Relaxed structures from a DFT study of Cl on C's site at the threading edge (a-type) dislocation in SiC (P63mc)

They can include metastable forms and reference structures, such as a clean host or a free molecule. Learned potentials proposed many of the starting structures, and made any amorphous part.

The defect in the perfect supercell (C239ClSi240, charge +3), relaxed in r2SCAN:
480
Lattice="15.3883 -15.992 0 15.3883 15.992 0 0 0 10.0766" pbc="T T T"
Si 13.822 -13.311 0.011
Si 12.297 -10.651 0
Si 15.365 -10.592 0.002
Si 18.489 -10.592 0.002
Si 7.697 -8.002 -0.001
Si 10.77 -7.992 -0.001
Si 13.842 -7.973 0
Si 16.927 -7.969 0.001
Si 20.012 -7.973 0
Si 6.17 -5.349 0
Si 9.241 -5.335 -0.001
Si 12.312 -5.324 -0.001
Si 15.389 -5.319 0
Si 18.466 -5.319 0
Si 21.542 -5.324 -0.001
Si 24.614 -5.335 -0.001
Si 4.664 -2.721 0.002
Si 7.718 -2.678 0.001
Si 10.782 -2.666 0
Si 13.854 -2.661 -0.001
Si 16.927 -2.66 0
Si 20.001 -2.661 0
Si 23.072 -2.666 0
Si 26.137 -2.678 0.001
Si 6.227 -0.014 0.002
Si 9.258 -0.003 0
Si 12.32 0 -0.001
Si 15.391 0.002 -0.001
Si 18.463 0.002 -0.001
Si 21.534 0 -0.001
Si 24.596 -0.003 0
Si 27.627 -0.014 0.002
Si 4.644 2.681 0.011
Si 7.712 2.671 0
Si 10.781 2.666 -0.001
Si 13.853 2.665 -0.001
Si 16.927 2.664 -0.001
Si 20.001 2.665 -0.001
Si 23.074 2.666 -0.001
Si 26.143 2.671 0
Si 6.169 5.341 0
Si 9.24 5.332 -0.001
Si 12.314 5.328 -0.001
Si 15.389 5.326 -0.001
Si 18.465 5.326 -0.001
Si 21.541 5.328 -0.001
Si 24.615 5.332 -0.001
Si 7.696 8 -0.001
Si 10.769 7.99 -0.001
Si 13.848 7.987 -0.001
Si 16.927 7.986 -0.001
Si 20.007 7.988 -0.001
Si 12.296 10.642 0
Si 15.386 10.642 0
Si 18.469 10.642 0
Si 13.802 13.271 0.002
Si 16.927 13.294 0.011
Si 16.927 -12.938 0.125
Si 3.415 -0.195 0.125
Si 30.44 -0.195 0.125
C 13.84 -13.322 1.886
C 16.927 -13.31 1.906
C 12.308 -10.658 1.887
C 15.384 -10.649 1.888
C 18.471 -10.649 1.888
C 7.695 -7.999 1.887
C 10.771 -7.995 1.887
C 13.847 -7.99 1.887
C 16.927 -7.988 1.889
C 20.008 -7.99 1.887
C 6.159 -5.338 1.887
C 9.236 -5.332 1.888
C 12.311 -5.328 1.888
C 15.388 -5.326 1.888
C 18.466 -5.326 1.888
C 21.544 -5.328 1.888
C 24.619 -5.333 1.888
C 4.625 -2.677 1.888
C 7.701 -2.669 1.888
C 10.775 -2.665 1.888
C 13.851 -2.663 1.888
C 16.927 -2.663 1.888
C 20.004 -2.663 1.888
C 23.079 -2.665 1.888
C 26.154 -2.669 1.888
C 3.093 -0.009 1.905
C 6.169 -0.003 1.888
C 9.241 0 1.887
C 12.314 0.001 1.887
C 15.39 0.001 1.887
C 18.465 0.001 1.887
C 21.54 0.001 1.887
C 24.614 0 1.887
C 27.686 -0.002 1.888
C 30.762 -0.009 1.905
C 4.626 2.67 1.885
C 7.699 2.666 1.887
C 10.775 2.666 1.887
C 13.851 2.666 1.887
C 16.927 2.666 1.887
C 20.004 2.666 1.887
C 23.08 2.666 1.887
C 26.156 2.666 1.887
C 6.158 5.334 1.887
C 9.235 5.33 1.887
C 12.312 5.33 1.887
C 15.389 5.33 1.887
C 18.466 5.33 1.887
C 21.543 5.33 1.887
C 24.62 5.33 1.887
C 7.695 7.997 1.887
C 10.771 7.993 1.887
C 13.849 7.993 1.887
C 16.927 7.993 1.887
C 20.005 7.993 1.887
C 12.307 10.654 1.887
C 15.387 10.656 1.887
C 18.468 10.656 1.887
C 13.841 13.315 1.887
C 16.927 13.316 1.885
Si 15.359 -14.199 2.512
Si 13.837 -11.532 2.522
Si 16.927 -11.487 2.545
Si 9.232 -8.885 2.519
Si 12.306 -8.875 2.52
Si 15.384 -8.857 2.523
Si 18.471 -8.857 2.523
Si 21.548 -8.875 2.52
Si 7.702 -6.227 2.52
Si 10.775 -6.218 2.52
Si 13.849 -6.207 2.52
Si 16.927 -6.204 2.521
Si 20.005 -6.207 2.52
Si 23.079 -6.218 2.52
Si 6.176 -3.572 2.522
Si 9.246 -3.559 2.52
Si 12.316 -3.551 2.52
Si 21.538 -3.551 2.52
Si 24.609 -3.559 2.52
Si 15.39 -3.547 2.52
Si 18.465 -3.547 2.52
Si 1.539 -0.923 2.512
Si 4.671 -0.92 2.544
Si 7.721 -0.897 2.522
Si 10.785 -0.89 2.52
Si 13.855 -0.886 2.519
Si 16.927 -0.885 2.519
Si 20 -0.886 2.52
Si 23.07 -0.89 2.52
Si 26.133 -0.897 2.522
Si 29.183 -0.92 2.544
Si 3.108 1.793 2.512
Si 6.178 1.779 2.522
Si 9.246 1.777 2.52
Si 12.317 1.777 2.519
Si 15.39 1.777 2.519
Si 18.464 1.777 2.519
Si 21.537 1.777 2.519
Si 24.608 1.777 2.52
Si 27.677 1.779 2.522
Si 7.704 4.447 2.52
Si 10.777 4.442 2.519
Si 13.852 4.44 2.519
Si 16.927 4.439 2.519
Si 20.003 4.44 2.519
Si 23.077 4.442 2.519
Si 26.151 4.447 2.52
Si 4.63 4.46 2.522
Si 9.234 7.107 2.519
Si 12.31 7.103 2.519
Si 15.388 7.101 2.519
Si 18.467 7.101 2.519
Si 21.544 7.103 2.519
Si 10.764 9.765 2.52
Si 13.844 9.761 2.519
Si 16.927 9.76 2.52
Si 20.011 9.761 2.519
Si 12.29 12.42 2.522
Si 15.38 12.417 2.521
Si 18.475 12.417 2.521
C 15.386 -14.214 4.397
C 13.85 -11.547 4.414
C 16.927 -11.528 4.417
C 9.234 -8.885 4.413
C 12.311 -8.883 4.413
C 15.387 -8.877 4.414
C 18.467 -8.877 4.414
C 21.543 -8.883 4.413
C 7.698 -6.222 4.413
C 10.774 -6.219 4.413
C 13.85 -6.215 4.413
C 16.927 -6.214 4.414
C 20.005 -6.215 4.413
C 23.08 -6.219 4.413
C 6.162 -3.559 4.414
C 9.238 -3.556 4.414
C 12.313 -3.553 4.413
C 15.389 -3.551 4.413
C 18.465 -3.551 4.413
C 21.542 -3.553 4.413
C 24.617 -3.556 4.414
C 1.539 -0.892 4.397
C 4.636 -0.9 4.416
C 7.702 -0.891 4.414
C 10.776 -0.889 4.413
C 13.851 -0.888 4.413
C 16.927 -0.887 4.413
C 20.003 -0.888 4.413
C 23.078 -0.889 4.413
C 26.152 -0.891 4.414
C 29.218 -0.9 4.416
C 3.08 1.778 4.397
C 6.158 1.776 4.414
C 9.235 1.776 4.413
C 12.312 1.777 4.413
C 15.389 1.777 4.413
C 18.466 1.777 4.413
C 21.542 1.777 4.413
C 24.619 1.776 4.413
C 27.697 1.776 4.414
C 4.617 4.444 4.414
C 7.695 4.442 4.413
C 10.773 4.442 4.413
C 13.85 4.442 4.413
C 16.927 4.442 4.413
C 20.005 4.442 4.413
C 23.082 4.442 4.413
C 26.16 4.442 4.413
C 9.232 7.107 4.413
C 12.31 7.107 4.413
C 15.388 7.106 4.413
C 18.466 7.106 4.413
C 21.544 7.107 4.413
C 10.768 9.77 4.413
C 13.848 9.771 4.413
C 16.927 9.771 4.413
C 20.007 9.771 4.413
C 12.304 12.433 4.414
C 15.386 12.436 4.414
C 18.468 12.436 4.414
Si 13.834 -13.318 5.03
Si 16.927 -13.299 4.979
Si 12.3 -10.653 5.037
Si 15.375 -10.639 5.038
Si 18.479 -10.639 5.038
Si 10.768 -7.993 5.037
Si 13.844 -7.984 5.037
Si 16.927 -7.981 5.038
Si 20.011 -7.984 5.037
Si 6.162 -5.343 5.037
Si 9.237 -5.333 5.038
Si 12.311 -5.326 5.038
Si 15.388 -5.322 5.038
Si 18.466 -5.322 5.038
Si 21.543 -5.326 5.038
Si 24.618 -5.333 5.038
Si 4.629 -2.688 5.037
Si 7.706 -2.672 5.038
Si 10.779 -2.665 5.038
Si 13.852 -2.662 5.038
Si 16.927 -2.661 5.038
Si 20.002 -2.662 5.038
Si 23.076 -2.665 5.038
Si 26.148 -2.672 5.038
Si 3.102 -0.014 4.979
Si 6.181 0 5.037
Si 9.248 0 5.037
Si 12.318 0.001 5.037
Si 15.39 0.002 5.038
Si 18.464 0.002 5.038
Si 21.537 0.001 5.037
Si 24.607 0 5.037
Si 27.673 0 5.037
Si 30.752 -0.014 4.979
Si 4.633 2.674 5.03
Si 7.708 2.67 5.036
Si 10.78 2.667 5.037
Si 13.853 2.665 5.037
Si 16.927 2.664 5.037
Si 20.001 2.665 5.037
Si 23.074 2.667 5.037
Si 26.146 2.67 5.036
Si 6.167 5.339 5.037
Si 9.24 5.333 5.037
Si 12.314 5.329 5.037
Si 15.389 5.326 5.037
Si 18.465 5.326 5.037
Si 21.54 5.329 5.037
Si 24.614 5.333 5.037
Si 7.698 7.999 5.037
Si 10.772 7.992 5.037
Si 13.849 7.988 5.037
Si 16.927 7.986 5.037
Si 20.005 7.988 5.037
Si 23.082 7.992 5.037
Si 12.305 10.649 5.037
Si 15.387 10.646 5.036
Si 18.468 10.646 5.036
Si 13.837 13.304 5.037
Si 16.927 13.308 5.03
C 13.849 -13.326 6.929
C 16.927 -13.307 6.895
C 12.31 -10.66 6.926
C 15.388 -10.654 6.926
C 18.466 -10.654 6.926
C 7.696 -7.997 6.925
C 10.772 -7.995 6.926
C 13.849 -7.991 6.925
C 16.927 -7.99 6.926
C 20.005 -7.991 6.925
C 6.159 -5.334 6.925
C 9.236 -5.332 6.926
C 12.312 -5.329 6.926
C 15.389 -5.327 6.926
C 18.466 -5.327 6.926
C 21.543 -5.329 6.926
C 24.619 -5.332 6.926
C 4.622 -2.669 6.925
C 7.699 -2.668 6.926
C 10.775 -2.665 6.926
C 13.851 -2.664 6.926
C 16.927 -2.663 6.926
C 20.004 -2.664 6.926
C 23.08 -2.665 6.926
C 26.155 -2.668 6.926
C 3.095 -0.01 6.895
C 6.162 -0.003 6.926
C 9.238 -0.001 6.925
C 12.313 0 6.925
C 15.389 0.001 6.926
C 18.465 0.001 6.926
C 21.541 0 6.925
C 24.616 -0.001 6.925
C 27.693 -0.003 6.926
C 30.759 -0.01 6.895
C 4.617 2.666 6.929
C 7.697 2.666 6.925
C 10.774 2.665 6.925
C 13.851 2.665 6.926
C 16.927 2.665 6.926
C 20.004 2.665 6.925
C 23.081 2.665 6.925
C 26.158 2.666 6.925
C 6.157 5.332 6.925
C 9.234 5.331 6.925
C 12.311 5.33 6.925
C 15.389 5.33 6.925
C 18.466 5.33 6.925
C 21.543 5.33 6.925
C 24.621 5.331 6.925
C 7.694 7.997 6.926
C 10.771 7.995 6.925
C 13.849 7.994 6.925
C 16.927 7.994 6.925
C 20.006 7.994 6.925
C 12.307 10.658 6.925
C 15.388 10.659 6.925
C 18.467 10.659 6.925
C 13.844 13.323 6.926
C 16.927 13.325 6.929
Si 1.539 0.888 7.153
Si 15.371 -12.417 7.535
Si 18.483 -12.417 7.535
Si 3.088 -1.803 7.535
Si 4.644 0.892 7.535
Si 29.211 0.892 7.535
Si 15.378 14.189 7.535
Si 12.293 -12.429 7.554
Si 10.763 -9.768 7.556
Si 13.838 -9.758 7.552
Si 16.927 -9.754 7.553
Si 20.017 -9.758 7.552
Si 9.232 -7.108 7.557
Si 12.307 -7.1 7.557
Si 15.386 -7.096 7.557
Si 18.468 -7.096 7.557
Si 21.548 -7.1 7.557
Si 4.623 -4.461 7.552
Si 7.701 -4.449 7.556
Si 10.775 -4.441 7.557
Si 13.85 -4.437 7.557
Si 16.927 -4.435 7.558
Si 20.004 -4.437 7.557
Si 23.08 -4.441 7.557
Si 26.154 -4.449 7.556
Si 6.171 -1.786 7.552
Si 9.244 -1.778 7.556
Si 12.316 -1.775 7.557
Si 15.39 -1.774 7.558
Si 18.465 -1.774 7.558
Si 21.538 -1.775 7.557
Si 24.61 -1.778 7.556
Si 27.683 -1.786 7.552
Si 7.714 0.891 7.552
Si 10.783 0.89 7.556
Si 13.854 0.889 7.557
Si 16.927 0.889 7.557
Si 20 0.889 7.557
Si 23.072 0.89 7.556
Si 26.14 0.891 7.552
Si 6.173 3.563 7.554
Si 9.244 3.557 7.556
Si 12.316 3.553 7.557
Si 15.39 3.552 7.557
Si 18.464 3.552 7.557
Si 21.538 3.553 7.557
Si 24.61 3.557 7.556
Si 7.703 6.224 7.556
Si 10.776 6.218 7.557
Si 13.851 6.214 7.557
Si 16.927 6.212 7.557
Si 20.003 6.214 7.557
Si 23.078 6.218 7.557
Si 9.234 8.884 7.557
Si 12.309 8.876 7.556
Si 15.388 8.872 7.556
Si 18.466 8.872 7.556
Si 21.545 8.876 7.556
Si 13.843 11.531 7.552
Si 16.927 11.529 7.554
C 12.308 -12.437 9.45
C 15.37 -12.412 9.444
C 18.484 -12.412 9.444
C 13.835 -9.758 9.448
C 20.02 -9.758 9.448
C 4.622 -4.463 9.447
C 3.091 -1.806 9.444
Cl 1.539 0.888 9.442
C 4.648 0.891 9.444
C 7.715 0.894 9.447
C 26.14 0.893 9.447
C 29.206 0.891 9.444
C 6.158 3.555 9.45
C 13.844 11.529 9.447
C 16.927 11.546 9.449
C 15.375 14.186 9.444
C 10.769 -9.772 9.451
C 16.927 -9.761 9.451
C 9.233 -7.109 9.451
C 12.307 -7.102 9.451
C 15.386 -7.101 9.452
C 18.468 -7.101 9.452
C 21.548 -7.102 9.451
C 7.698 -4.447 9.451
C 10.773 -4.441 9.451
C 13.849 -4.439 9.452
C 16.927 -4.439 9.452
C 20.005 -4.439 9.452
C 23.082 -4.441 9.451
C 26.157 -4.447 9.451
C 6.166 -1.783 9.451
C 9.239 -1.777 9.451
C 12.313 -1.776 9.451
C 15.389 -1.775 9.451
C 18.465 -1.775 9.451
C 21.541 -1.776 9.451
C 24.616 -1.777 9.451
C 27.689 -1.783 9.451
C 10.779 0.89 9.45
C 13.852 0.889 9.451
C 16.927 0.889 9.451
C 20.002 0.889 9.451
C 23.075 0.89 9.451
C 9.237 3.555 9.451
C 12.313 3.554 9.451
C 15.389 3.553 9.451
C 18.465 3.553 9.451
C 21.542 3.554 9.451
C 24.618 3.555 9.451
C 7.698 6.22 9.451
C 10.773 6.217 9.451
C 13.85 6.217 9.451
C 16.927 6.217 9.451
C 20.004 6.217 9.451
C 23.081 6.217 9.451
C 9.233 8.883 9.451
C 12.309 8.877 9.45
C 15.389 8.88 9.45
C 18.465 8.88 9.45
C 21.546 8.877 9.45

The defect in the perfect supercell (C239ClSi240, charge +3), relaxed in r2SCAN:
480
Lattice="15.3883 -15.992 0 15.3883 15.992 0 0 0 10.0766" pbc="T T T"
Si 13.851 -2.663 -0.001
Si 16.925 -2.663 -0.001
Si 12.315 0 -0.001
Si 15.388 0 -0.001
Si 18.461 0 -0.001
Si 4.627 2.671 -0.001
Si 10.776 2.664 -0.001
Si 13.85 2.663 -0.001
Si 16.925 2.663 -0.001
Si 20 2.664 -0.001
Si 26.148 2.671 -0.001
Si 9.235 5.329 -0.001
Si 12.311 5.326 -0.001
Si 15.388 5.324 -0.001
Si 18.465 5.326 -0.001
Si 21.541 5.329 -0.001
Si 15.388 10.647 -0.001
Cl -0.001 -0.001 1.842
C 13.83 -13.304 1.88
C 16.946 -13.304 1.88
C 15.388 -10.65 1.886
C 12.295 -10.646 1.883
C 18.481 -10.646 1.883
C 7.694 -7.998 1.887
C 10.767 -7.991 1.886
C 13.847 -7.991 1.887
C 16.929 -7.991 1.887
C 20.008 -7.991 1.886
C 6.158 -5.335 1.887
C 9.233 -5.33 1.887
C 12.31 -5.328 1.887
C 15.388 -5.328 1.887
C 18.466 -5.328 1.887
C 21.543 -5.33 1.887
C 24.618 -5.335 1.887
C 4.626 -2.671 1.886
C 7.699 -2.666 1.887
C 10.774 -2.665 1.887
C 13.85 -2.664 1.887
C 16.926 -2.664 1.887
C 20.002 -2.665 1.887
C 23.076 -2.666 1.887
C 26.15 -2.671 1.886
C 3.107 0.004 1.88
C 6.176 0.005 1.883
C 9.24 0.001 1.886
C 12.313 0 1.887
C 15.388 0 1.887
C 18.463 0 1.887
C 21.536 0.001 1.886
C 24.6 0.005 1.883
C 27.669 0.004 1.88
C 4.618 2.666 1.889
C 7.697 2.667 1.887
C 10.773 2.665 1.887
C 13.85 2.664 1.887
C 16.926 2.664 1.887
C 20.002 2.665 1.887
C 23.079 2.667 1.887
C 26.158 2.666 1.889
C 6.158 5.331 1.887
C 9.234 5.329 1.887
C 12.311 5.328 1.887
C 15.388 5.328 1.887
C 18.465 5.328 1.887
C 21.542 5.329 1.887
C 24.617 5.331 1.887
C 7.694 7.994 1.887
C 10.77 7.989 1.887
C 13.85 7.991 1.887
C 16.926 7.991 1.887
C 20.006 7.989 1.887
C 12.305 10.64 1.882
C 18.471 10.64 1.882
C 15.388 10.659 1.889
C 13.838 13.298 1.88
C 16.938 13.298 1.88
Si 13.825 -11.484 2.52
Si 16.951 -11.484 2.52
Si 9.231 -8.881 2.519
Si 12.303 -8.862 2.52
Si 15.388 -8.858 2.52
Si 18.473 -8.862 2.52
Si 21.545 -8.881 2.519
Si 7.701 -6.223 2.519
Si 10.773 -6.213 2.519
Si 13.849 -6.208 2.519
Si 16.927 -6.208 2.519
Si 20.003 -6.213 2.519
Si 23.075 -6.223 2.519
Si 6.177 -3.566 2.52
Si 9.243 -3.555 2.519
Si 12.314 -3.55 2.519
Si 18.462 -3.55 2.519
Si 21.533 -3.555 2.519
Si 24.598 -3.566 2.52
Si 15.388 -3.549 2.519
Si 4.686 -0.9 2.52
Si 7.718 -0.892 2.52
Si 10.781 -0.889 2.519
Si 13.852 -0.888 2.519
Si 16.924 -0.888 2.519
Si 19.995 -0.889 2.519
Si 23.058 -0.892 2.52
Si 26.09 -0.9 2.52
Si 3.103 1.791 2.538
Si 6.172 1.782 2.521
Si 9.242 1.777 2.519
Si 12.314 1.776 2.519
Si 15.388 1.775 2.519
Si 18.462 1.776 2.519
Si 21.534 1.777 2.519
Si 24.604 1.782 2.521
Si 27.673 1.791 2.537
Si 7.701 4.444 2.519
Si 10.774 4.44 2.519
Si 13.85 4.437 2.519
Si 16.926 4.437 2.519
Si 20.001 4.44 2.519
Si 23.075 4.444 2.519
Si 4.629 4.453 2.521
Si 26.147 4.453 2.521
Si 9.23 7.102 2.519
Si 12.309 7.099 2.52
Si 15.388 7.097 2.519
Si 18.467 7.099 2.519
Si 21.545 7.102 2.519
Si 10.757 9.754 2.52
Si 13.846 9.754 2.521
Si 16.93 9.754 2.521
Si 20.019 9.754 2.52
Si 12.265 12.383 2.52
Si 15.388 12.408 2.537
Si 18.51 12.383 2.52
Si 15.388 -13.842 2.638
Si 1.862 -1.076 2.638
Si 28.914 -1.076 2.638
C 15.388 -14.192 4.431
C 13.846 -11.538 4.41
C 16.93 -11.538 4.41
C 9.233 -8.884 4.413
C 12.309 -8.878 4.413
C 15.388 -8.877 4.412
C 18.467 -8.878 4.413
C 21.543 -8.884 4.413
C 7.696 -6.221 4.413
C 10.772 -6.217 4.413
C 13.849 -6.216 4.413
C 16.927 -6.216 4.413
C 20.004 -6.217 4.413
C 23.079 -6.221 4.413
C 6.161 -3.557 4.412
C 9.236 -3.554 4.413
C 12.312 -3.553 4.413
C 15.388 -3.552 4.413
C 18.464 -3.553 4.413
C 21.54 -3.554 4.413
C 24.615 -3.557 4.412
C 1.559 -0.9 4.431
C 4.628 -0.892 4.41
C 7.7 -0.89 4.413
C 10.774 -0.889 4.413
C 13.85 -0.888 4.413
C 16.926 -0.888 4.413
C 20.001 -0.889 4.413
C 23.075 -0.89 4.413
C 26.148 -0.892 4.41
C 29.217 -0.901 4.431
C 3.081 1.779 4.421
C 6.159 1.777 4.414
C 9.235 1.776 4.413
C 12.311 1.776 4.413
C 15.388 1.776 4.413
C 18.464 1.776 4.413
C 21.541 1.776 4.413
C 24.617 1.777 4.414
C 27.695 1.779 4.421
C 4.618 4.445 4.414
C 7.695 4.442 4.413
C 10.772 4.441 4.413
C 13.849 4.441 4.413
C 16.927 4.441 4.413
C 20.004 4.441 4.413
C 23.081 4.442 4.413
C 26.158 4.445 4.414
C 9.231 7.105 4.413
C 12.309 7.105 4.413
C 15.388 7.104 4.413
C 18.466 7.105 4.413
C 21.544 7.105 4.413
C 10.767 9.768 4.413
C 13.847 9.768 4.414
C 16.928 9.768 4.414
C 20.009 9.768 4.413
C 12.302 12.429 4.41
C 15.388 12.433 4.421
C 18.474 12.429 4.41
Si 12.296 -10.643 5.04
Si 15.388 -10.639 5.039
Si 18.48 -10.643 5.04
Si 7.692 -7.997 5.038
Si 10.767 -7.988 5.038
Si 13.846 -7.984 5.038
Si 16.929 -7.984 5.038
Si 20.009 -7.988 5.038
Si 6.162 -5.338 5.038
Si 9.235 -5.33 5.038
Si 12.311 -5.325 5.038
Si 15.388 -5.324 5.038
Si 18.465 -5.325 5.038
Si 21.54 -5.33 5.038
Si 24.614 -5.338 5.038
Si 4.635 -2.676 5.039
Si 7.705 -2.667 5.038
Si 10.777 -2.664 5.038
Si 13.851 -2.663 5.038
Si 16.925 -2.663 5.038
Si 19.999 -2.664 5.038
Si 23.07 -2.667 5.038
Si 26.141 -2.676 5.039
Si 0 0 5.019
Si 6.179 0.003 5.04
Si 9.244 0.001 5.038
Si 12.315 0 5.038
Si 15.388 0 5.038
Si 18.461 0 5.038
Si 21.531 0.001 5.038
Si 24.597 0.003 5.04
Si 4.639 2.678 5.041
Si 7.706 2.669 5.038
Si 10.777 2.665 5.038
Si 13.851 2.663 5.038
Si 16.925 2.663 5.038
Si 19.998 2.665 5.038
Si 23.069 2.669 5.038
Si 26.137 2.678 5.041
Si 6.165 5.337 5.038
Si 9.237 5.329 5.038
Si 12.312 5.325 5.038
Si 15.388 5.323 5.038
Si 18.464 5.325 5.038
Si 21.538 5.329 5.038
Si 24.611 5.337 5.038
Si 7.695 7.995 5.038
Si 10.77 7.986 5.038
Si 13.848 7.982 5.038
Si 16.927 7.982 5.038
Si 20.006 7.986 5.038
Si 12.302 10.639 5.04
Si 15.388 10.635 5.041
Si 18.473 10.639 5.04
Si 13.816 -13.294 5.052
Si 16.96 -13.294 5.052
Si 3.122 0.012 5.052
Si 27.654 0.012 5.052
Si 13.837 13.281 5.052
Si 16.939 13.281 5.052
C 13.843 -13.31 6.923
C 16.933 -13.31 6.924
C 12.307 -10.655 6.926
C 15.388 -10.655 6.924
C 18.468 -10.655 6.926
C 7.694 -7.996 6.926
C 10.77 -7.993 6.926
C 13.849 -7.992 6.925
C 16.927 -7.992 6.925
C 20.005 -7.993 6.926
C 6.158 -5.333 6.925
C 9.234 -5.33 6.926
C 12.311 -5.329 6.926
C 15.388 -5.329 6.926
C 18.465 -5.329 6.926
C 21.542 -5.33 6.926
C 24.618 -5.333 6.926
C 4.622 -2.669 6.924
C 7.697 -2.666 6.925
C 10.773 -2.665 6.925
C 13.85 -2.665 6.926
C 16.926 -2.665 6.926
C 20.002 -2.665 6.925
C 23.078 -2.666 6.925
C 26.154 -2.669 6.924
C -0.001 0 6.925
C 3.095 -0.004 6.923
C 6.162 -0.001 6.926
C 9.237 0 6.925
C 12.312 0 6.926
C 15.388 0 6.926
C 18.464 0 6.926
C 21.539 -0.001 6.925
C 24.614 -0.001 6.926
C 27.681 -0.004 6.923
C 4.621 2.668 6.928
C 7.697 2.666 6.926
C 10.773 2.665 6.926
C 13.85 2.664 6.926
C 16.926 2.664 6.926
C 20.003 2.665 6.926
C 23.079 2.666 6.926
C 26.155 2.668 6.928
C 6.157 5.332 6.926
C 9.233 5.33 6.926
C 12.31 5.329 6.926
C 15.388 5.328 6.926
C 18.465 5.329 6.926
C 21.542 5.33 6.926
C 24.619 5.332 6.926
C 7.693 7.996 6.926
C 10.77 7.993 6.926
C 13.849 7.992 6.926
C 16.927 7.992 6.926
C 20.006 7.993 6.926
C 12.306 10.655 6.926
C 15.388 10.655 6.928
C 18.469 10.655 6.926
C 13.837 13.313 6.923
C 16.938 13.313 6.923
Si 15.388 -12.416 7.55
Si 3.096 -1.788 7.549
Si 27.68 -1.788 7.549
Si 1.583 0.914 7.501
Si 29.192 0.914 7.501
Si 15.388 14.163 7.501
Si 12.29 -12.419 7.558
Si 18.486 -12.419 7.558
Si 10.762 -9.763 7.556
Si 13.844 -9.759 7.556
Si 16.931 -9.759 7.556
Si 20.014 -9.763 7.556
Si 9.231 -7.105 7.557
Si 12.308 -7.1 7.557
Si 15.388 -7.099 7.557
Si 18.468 -7.1 7.557
Si 21.545 -7.105 7.557
Si 4.625 -4.453 7.556
Si 26.151 -4.453 7.556
Si 7.699 -4.444 7.557
Si 10.774 -4.44 7.557
Si 13.85 -4.438 7.557
Si 16.926 -4.438 7.557
Si 20.002 -4.44 7.557
Si 23.076 -4.444 7.557
Si 6.169 -1.78 7.556
Si 9.241 -1.777 7.557
Si 12.314 -1.776 7.557
Si 15.388 -1.775 7.557
Si 18.462 -1.776 7.557
Si 21.535 -1.777 7.557
Si 24.606 -1.78 7.556
Si 4.643 0.896 7.557
Si 7.709 0.891 7.556
Si 10.779 0.889 7.557
Si 13.851 0.887 7.557
Si 16.924 0.887 7.557
Si 19.997 0.889 7.557
Si 23.067 0.891 7.556
Si 26.133 0.896 7.557
Si 15.388 3.549 7.557
Si 6.169 3.56 7.559
Si 9.24 3.554 7.557
Si 12.314 3.551 7.557
Si 18.462 3.551 7.557
Si 21.535 3.554 7.557
Si 24.607 3.56 7.558
Si 7.699 6.22 7.557
Si 10.773 6.213 7.557
Si 13.85 6.21 7.558
Si 16.926 6.21 7.558
Si 20.002 6.213 7.557
Si 23.076 6.22 7.557
Si 9.231 8.879 7.557
Si 12.307 8.87 7.556
Si 15.388 8.868 7.558
Si 18.468 8.87 7.556
Si 21.545 8.879 7.557
Si 13.843 11.522 7.557
Si 16.933 11.522 7.557
C 15.388 -12.431 9.446
C 3.084 -1.781 9.446
C 27.692 -1.781 9.446
C 1.563 0.903 9.417
C 7.698 0.89 9.45
C 23.077 0.89 9.45
C 29.212 0.903 9.417
C 15.388 14.186 9.417
C 12.307 -12.435 9.453
C 18.468 -12.435 9.453
C 10.768 -9.77 9.45
C 13.847 -9.769 9.451
C 16.929 -9.769 9.451
C 20.008 -9.77 9.45
C 9.231 -7.107 9.451
C 12.309 -7.106 9.451
C 15.388 -7.105 9.451
C 18.467 -7.106 9.451
C 21.544 -7.107 9.451
C 4.618 -4.446 9.451
C 7.695 -4.443 9.451
C 10.772 -4.441 9.451
C 13.849 -4.441 9.451
C 16.927 -4.441 9.451
C 20.004 -4.441 9.451
C 23.081 -4.443 9.451
C 26.158 -4.446 9.451
C 6.159 -1.777 9.451
C 9.235 -1.776 9.451
C 12.311 -1.776 9.451
C 15.388 -1.776 9.451
C 18.464 -1.776 9.451
C 21.541 -1.777 9.451
C 24.617 -1.777 9.451
C 4.62 0.889 9.453
C 10.774 0.889 9.451
C 13.85 0.888 9.451
C 16.926 0.888 9.451
C 20.002 0.889 9.451
C 26.156 0.889 9.453
C 6.156 3.554 9.453
C 9.234 3.553 9.451
C 12.311 3.553 9.451
C 15.388 3.552 9.451
C 18.465 3.553 9.451
C 21.541 3.553 9.451
C 24.619 3.554 9.453
C 7.695 6.218 9.451
C 10.772 6.217 9.451
C 13.85 6.217 9.451
C 16.926 6.217 9.451
C 20.004 6.217 9.451
C 23.08 6.218 9.451
C 9.233 8.882 9.451
C 12.31 8.879 9.45
C 15.388 8.882 9.453
C 18.466 8.879 9.45
C 21.543 8.882 9.451
C 13.848 11.545 9.453
C 16.928 11.545 9.453
Si 0 0 9.587
Si 13.847 -13.295 10.053
Si 16.928 -13.295 10.053
Si 12.302 -10.644 10.07
Si 15.388 -10.636 10.07
Si 18.473 -10.644 10.07
Si 7.695 -7.997 10.075
Si 10.77 -7.988 10.075
Si 13.848 -7.983 10.074
Si 16.928 -7.983 10.074
Si 20.006 -7.988 10.075
Si 6.165 -5.338 10.074
Si 9.237 -5.33 10.075
Si 12.312 -5.325 10.075
Si 15.388 -5.324 10.075
Si 18.464 -5.325 10.075
Si 21.538 -5.33 10.075
Si 24.611 -5.338 10.074
Si 4.638 -2.678 10.07
Si 7.706 -2.669 10.074
Si 10.777 -2.665 10.075
Si 19.998 -2.665 10.075
Si 23.069 -2.669 10.074
Si 26.138 -2.678 10.07
Si 3.106 -0.015 10.053
Si 6.175 -0.002 10.07
Si 9.243 -0.001 10.075
Si 21.533 -0.001 10.075
Si 24.601 -0.002 10.07
Si 27.67 -0.015 10.053
Si 7.703 2.667 10.075
Si 23.073 2.667 10.075
Si 6.161 5.335 10.075
Si 24.615 5.335 10.075
Si 7.692 7.995 10.075
Si 10.768 7.988 10.075
Si 13.848 7.986 10.075
Si 16.928 7.986 10.075
Si 20.008 7.988 10.075
Si 12.299 10.645 10.07
Si 18.476 10.645 10.07
Si 13.822 13.309 10.053
Si 16.953 13.309 10.053
